| Crystal | Case | Functional | Remark | Total electron-impact ionization cross section at 50 eV [Å²] | Total electron-impact ionization cross section at 70 eV [Å²] | Total electron-impact ionization cross section at 100 eV [Å²] | Total electron-impact ionization cross section at 200 eV [Å²] | Total electron-impact ionization cross section at 500 eV [Å²] | Total electron-impact ionization cross section at 1000 eV [Å²] |
|---|---|---|---|---|---|---|---|---|---|
| gaseous BaH | name: barium monohydride | binary-encounter-Bethe (BEB) theory on G0W0 levels//ωB97X-D3(BJ) | not checked against measurements; too low, as an outer core shell is left out | 8.05 | 6.97 | 5.77 | 3.68 | 1.84 | 1.04 |
| gaseous InMe(iPr) | name: isopropyl(methyl)indium | binary-encounter-Bethe (BEB) theory on G0W0 levels//ωB97X-D3(BJ) | not checked against measurements | 16.9 | 17.6 | 17.0 | 13.4 | 7.92 | 4.83 |
| gaseous Cr(CO)4(CNMe) | name: tetracarbonyl(methyl isocyanide)chromium | binary-encounter-Bethe (BEB) theory on Hartree-Fock orbitals with an ωB97M-V threshold | not checked against measurements; its ionization threshold is unsure | 18.0 | 20.1 | 20.6 | 17.7 | 11.1 | 6.88 |
| gaseous Hf(NMe2)3(SMe) | name: tris(dimethylamido)(methanethiolato)hafnium | binary-encounter-Bethe (BEB) theory on Hartree-Fock orbitals with an ωB97M-V threshold | not checked against measurements | 31.9 | 33.8 | 32.8 | 25.9 | 15.2 | 9.18 |
| gaseous Re(OH)3 | name: trihydroxorhenium | binary-encounter-Bethe (BEB) theory on G0W0 levels//ωB97X-D3(BJ) | not checked against measurements | 11.7 | 12.4 | 12.3 | 10.2 | 6.22 | 3.83 |
| gaseous Si(OMe)2(OtBu) | name: (tert-butoxo)dimethoxosilicon | binary-encounter-Bethe (BEB) theory on G0W0 levels//ωB97X-D3(BJ) | not checked against measurements | 24.0 | 25.8 | 25.4 | 20.5 | 12.2 | 7.40 |
| gaseous MnCp(C2Me2)(CO) | name: (2-butyne)(carbonyl)(cyclopentadienyl)manganese | binary-encounter-Bethe (BEB) theory on Hartree-Fock orbitals with an ωB97M-V threshold | not checked against measurements; a ground state's spin is unsure | 23.8 | 25.6 | 25.3 | 20.6 | 12.4 | 7.62 |
| gaseous Sn(SiH3)3 | name: tris(silyl)tin | binary-encounter-Bethe (BEB) theory on G0W0 levels//ωB97X-D3(BJ) | not checked against measurements | 19.4 | 19.0 | 17.2 | 12.3 | 6.68 | 3.91 |
| gaseous MoMe5 | name: pentamethylmolybdenum | binary-encounter-Bethe (BEB) theory on G0W0 levels//ωB97X-D3(BJ) | not checked against measurements | 23.2 | 24.0 | 23.0 | 17.8 | 10.3 | 6.19 |
| gaseous CrO2(NMe2)2 | name: bis(dimethylamido)dioxochromium | binary-encounter-Bethe (BEB) theory on Hartree-Fock orbitals with an ωB97M-V threshold | not checked against measurements; its ionization threshold is unsure | 18.0 | 19.8 | 19.9 | 16.6 | 10.1 | 6.24 |
| gaseous IrCp(C2Me2)(CO) | name: (2-butyne)(carbonyl)(cyclopentadienyl)iridium | binary-encounter-Bethe (BEB) theory on G0W0 levels//ωB97X-D3(BJ) | not checked against measurements | 32.2 | 33.8 | 32.7 | 25.9 | 15.2 | 9.22 |
| gaseous AlH2(NH3) | name: amminedihydridoaluminium | binary-encounter-Bethe (BEB) theory on G0W0 levels//ωB97X-D3(BJ) | not checked against measurements | 8.21 | 8.07 | 7.41 | 5.46 | 3.04 | 1.81 |
| gaseous InMe(NHtBu) | name: (tert-butylamido)(methyl)indium | binary-encounter-Bethe (BEB) theory on G0W0 levels//ωB97X-D3(BJ) | not checked against measurements | 21.7 | 22.8 | 22.1 | 17.6 | 10.4 | 6.34 |
| gaseous VS | name: vanadium monosulfide | binary-encounter-Bethe (BEB) theory on G0W0 levels//ωB97X-D3(BJ) | not checked against measurements | 9.43 | 9.52 | 9.02 | 7.03 | 4.11 | 2.49 |
| gaseous Te(NHMe)2 | name: bis(methylamido)tellurium | binary-encounter-Bethe (BEB) theory on G0W0 levels//ωB97X-D3(BJ) | not checked against measurements | 16.7 | 17.1 | 16.3 | 12.6 | 7.21 | 4.33 |
| gaseous Bi(NH2) | name: amidobismuth | binary-encounter-Bethe (BEB) theory on G0W0 levels//ωB97X-D3(BJ) | not checked against measurements | 8.32 | 8.23 | 7.59 | 5.61 | 3.13 | 1.86 |
| gaseous YF2 | name: yttrium difluoride | binary-encounter-Bethe (BEB) theory on G0W0 levels//ωB97X-D3(BJ) | not checked against measurements | 6.56 | 7.06 | 7.09 | 6.02 | 3.78 | 2.36 |